Computed values

Q: What does DFT-HSE06 give for the neutral I_Cl defect in KICl2 (potassium iododichloride) in R-3m (28 atoms/cell)?
A: The mean outward relaxation of the nearest neighbours around the defect is 0.322 Å and the maximum atomic displacement in the host lattice is 0.423 Å.

Task: estimate the DFT-r2SCAN result for the neutral V_Cd defect (site 3 of 6) in Cd6ZnSe3Te4 in P1 (28 atoms/cell).
Answer: mean outward relaxation of the nearest neighbours around the defect -0.145 Å and maximum atomic displacement in the host lattice 0.190 Å

Q: What does DFT-r2SCAN give for the neutral V_Fr defect (site 2 of 2) in Fr3TeSe in P3 (30 atoms/cell)?
A: The mean outward relaxation of the nearest neighbours around the defect is -0.045 Å and the maximum atomic displacement in the host lattice is 0.273 Å.

Q: What does DFT-r2SCAN give for a neutral As vacancy (site 4 of 4) in In7GaAs8 in Cmm2 (32-atom cell)?
A: The mean outward relaxation of the nearest neighbours around the defect is -0.167 Å and the maximum atomic displacement in the host lattice is 0.674 Å.

Task: estimate the DFT-r2SCAN result for the neutral V_Ge defect in GaGe2Sb in I-42d (32 atoms/cell).
Answer: mean outward relaxation of the nearest neighbours around the defect 0.080 Å and maximum atomic displacement in the host lattice 0.424 Å

Q: What does DFT-r2SCAN give for the neutral V_Ca defect in ordered CaMg0.5Zn0.5Bi2 in I-4m2 (32 atoms/cell)?
A: The mean outward relaxation of the nearest neighbours around the defect is -0.039 Å and the maximum atomic displacement in the host lattice is 0.140 Å.

Q: What does DFT-r2SCAN give for a neutral Co-on-Ga antisite in SrCo2Ga2 in I4/mmm (25-atom cell)?
A: The mean outward relaxation of the nearest neighbours around the defect is -0.385 Å and the maximum atomic displacement in the host lattice is 0.394 Å.

Task: estimate the DFT-r2SCAN result for the neutral V_Zn defect (site 5 of 5) in CdHgZn5Te7 in R3m (42 atoms/cell).
Answer: mean outward relaxation of the nearest neighbours around the defect -0.127 Å and maximum atomic displacement in the host lattice 0.301 Å

Task: estimate the DFT-r2SCAN result for the neutral V_Co defect (next to 4 Co, 2 Nb, 4 Ru and 2 Ta) in Ta2NbRu4Co5 in Pm (24 atoms/cell).
Answer: mean outward relaxation of the nearest neighbours around the defect -0.005 Å and maximum atomic displacement in the host lattice 0.130 Å

Task: estimate the DFT-r2SCAN result for the neutral Te_Sn defect (site 2 of 2) in PbSn3Te4 in Cmmm (32 atoms/cell).
Answer: mean outward relaxation of the nearest neighbours around the defect 0.090 Å and maximum atomic displacement in the host lattice 0.106 Å

Q: What does DFT-r2SCAN give for the neutral V_Ga defect (next to 8 Ga and 4 Hf) in Hf2MoGa5 in I4/mmm (32 atoms/cell)?
A: The mean outward relaxation of the nearest neighbours around the defect is -0.011 Å and the maximum atomic displacement in the host lattice is 0.056 Å.

Task: estimate the DFT-r2SCAN result for the neutral V_Ge defect in BaMg4Ge2Si in P4/mmm (32 atoms/cell).
Answer: mean outward relaxation of the nearest neighbours around the defect 0.003 Å and maximum atomic displacement in the host lattice 0.075 Å

Q: What does DFT-r2SCAN give for a neutral Ga vacancy in Sc5Ga2N7 in C2/m (42-atom cell)?
A: The mean outward relaxation of the nearest neighbours around the defect is 0.187 Å and the maximum atomic displacement in the host lattice is 0.257 Å.

Q: What does DFT-r2SCAN give for a neutral Ca vacancy in CaPd3S4 in Pm-3n (32-atom cell)?
A: The mean outward relaxation of the nearest neighbours around the defect is 0.010 Å and the maximum atomic displacement in the host lattice is 0.076 Å.

Q: What does DFT-r2SCAN give for the neutral V_Ir defect in TiIrO4 in Pmn21 (48 atoms/cell)?
A: The mean outward relaxation of the nearest neighbours around the defect is 0.103 Å and the maximum atomic displacement in the host lattice is 0.157 Å.

Q: What does DFT-r2SCAN give for a neutral Ba vacancy in Ba2AuAg3Sn4 in P-4m2 (30-atom cell)?
A: The mean outward relaxation of the nearest neighbours around the defect is -0.014 Å and the maximum atomic displacement in the host lattice is 0.134 Å.

Task: estimate the DFT-r2SCAN result for the neutral Rh_Cu defect (site 3 of 3) in Rh3Cu5 in R-3m (32 atoms/cell).
Answer: mean outward relaxation of the nearest neighbours around the defect 0.018 Å and maximum atomic displacement in the host lattice 0.029 Å

Task: estimate the r2SCAN+D3(BJ) result for a neutral S-on-Pt antisite (site 3 of 5) in Pt5S5Se3Te2 in P3m1 (45-atom cell).
Answer: mean outward relaxation of the nearest neighbours around the defect 0.087 Å and maximum atomic displacement in the host lattice 0.209 Å

Task: estimate the DFT-PBEsol result for the neutral V_Ag defect (13-fold site) in TiAg2Cu3Al4 in Cm (30 atoms/cell).
Answer: mean outward relaxation of the nearest neighbours around the defect -0.105 Å and maximum atomic displacement in the host lattice 0.411 Å

Q: What does r2SCAN+D3(BJ) give for the neutral Se_S defect (site 3 of 3) in ordered HfS0.6SeTe0.4 in P3m1 (45 atoms/cell)?
A: The mean outward relaxation of the nearest neighbours around the defect is 0.045 Å and the maximum atomic displacement in the host lattice is 0.051 Å.

Q: What does DFT-r2SCAN give for the neutral V_Pt defect in Mo2RhPt in Pmm2 (32 atoms/cell)?
A: The mean outward relaxation of the nearest neighbours around the defect is -0.042 Å and the maximum atomic displacement in the host lattice is 0.070 Å.

Q: What does DFT-r2SCAN give for the neutral V_Mo defect (next to 4 Al, 9 Mo and 1 Ti) in TiMo5Al2 in R-3m (32 atoms/cell) (remark: doubtful: a label or description may not fit the structure that was computed)?
A: The mean outward relaxation of the nearest neighbours around the defect is -0.107 Å.

Q: What does DFT-r2SCAN give for the neutral V_C defect (site 2 of 5) in ordered Ta0.5Nb0.5C in P-1 (32 atoms/cell)?
A: The mean outward relaxation of the nearest neighbours around the defect is 0.057 Å and the maximum atomic displacement in the host lattice is 0.078 Å.

Task: estimate the DFT-PBEsol result for the neutral V_Te defect in SnTe2 (tin ditelluride) in P-3m1 (27 atoms/cell).
Answer: mean outward relaxation of the nearest neighbours around the defect 0.067 Å and maximum atomic displacement in the host lattice 0.177 Å

Task: estimate the DFT-r2SCAN result for a neutral In vacancy in NbAgIn2 in P4/mmm (32-atom cell).
Answer: mean outward relaxation of the nearest neighbours around the defect -0.059 Å and maximum atomic displacement in the host lattice 0.155 Å

Q: What does DFT-r2SCAN give for the neutral V_Ru defect in RuOsSe4 in P2/m (24 atoms/cell)?
A: The mean outward relaxation of the nearest neighbours around the defect is 0.029 Å and the maximum atomic displacement in the host lattice is 0.080 Å.

Task: estimate the r2SCAN+D3(BJ) result for the neutral V_Hf defect (site 2 of 4) in ordered Hf0.8Zr0.2S1.8Se0.2 in P3m1 (60 atoms/cell) (remark: doubtful: the cell, or its vacuum, may be too small for this result).
Answer: mean outward relaxation of the nearest neighbours around the defect 0.221 Å and maximum atomic displacement in the host lattice 0.995 Å

Q: What does r2SCAN+D3(BJ) give for the neutral V_Nb defect in 2H-niobium(IV) selenide (24 atoms/cell)?
A: The mean outward relaxation of the nearest neighbours around the defect is 0.026 Å and the maximum atomic displacement in the host lattice is 0.091 Å.

Task: estimate the DFT-r2SCAN result for the neutral V_Mo defect (site 4 of 4) in TaMo7 in P4/mmm (32 atoms/cell).
Answer: mean outward relaxation of the nearest neighbours around the defect -0.028 Å and maximum atomic displacement in the host lattice 0.071 Å

Task: estimate the r2SCAN+D3(BJ) result for the neutral V_Ga defect (site 2 of 2) in ordered In0.5Ga0.5Se in P3m1 (32 atoms/cell).
Answer: mean outward relaxation of the nearest neighbours around the defect -0.531 Å and maximum atomic displacement in the host lattice 1.128 Å

Task: estimate the DFT-r2SCAN result for a neutral Ga-on-Pt antisite (next to 4 Hf and 8 Pt) in HfPt6Ga in P4/mmm (32-atom cell).
Answer: mean outward relaxation of the nearest neighbours around the defect -0.017 Å and maximum atomic displacement in the host lattice 0.075 Å

Q: What does DFT-PBEsol give for the neutral V_Ni defect (next to 12 Ni) in CoNi7 in Fm-3m (32 atoms/cell)?
A: The mean outward relaxation of the nearest neighbours around the defect is -0.027 Å and the maximum atomic displacement in the host lattice is 0.027 Å.